Simulation summary

## Nb2VW3 (P4/mmm)
MACE-MPA-0 (machine-learned potential) results
volume per atom: 16 Å³/atom